Sn<sub>2</sub>HfS<sub>6</sub> (No. 164); an optimally tuned hybrid (PBE-based); tuned share of exact exchange at short range: 28.7 %; spread of the Wannier function that it's tuned on: 2.34 Å²
6R-PbI2 (R-3m); an optimally tuned hybrid (PBE-based); tuned share of exact exchange at short range: 35.7 %; spread of the Wannier function that it's tuned on: 3.48 Å²